Calculated properties

When a surface O atom (bonded to Si, and to B of the adsorbate; 1.2 Å below the adsorbate-free surface's top heavy atom) beside reacted BCl3 (split into BCl2 (on O) and CH3Cl (with CH3 from the slab, with no bond to the surface)) on (101)-oriented α-cristobalite SiO₂ with 4.9 × 10¹⁴ surface OCH₃ groups/cm² (surface coverage 0.61 nm⁻²) is calculated with r2SCAN ΔSCF on r2SCAN+rVV10 geometries (remark: its lab check passed, but had no case like this; other products may be lower), the O 1s BE (vs. E_vac of the adsorbate-free surface, one-point calibration to experiment) is 537.54 eV, the O 1s chemical shift referenced to the substrate's own O 1s line is 0.69 eV, the O 1s core-level shift excluding final-state screening, relative to the same line of the substrate is 0.67 eV and the final-state contribution to the O 1s core-level shift relative to the substrate peak is 0.02 eV.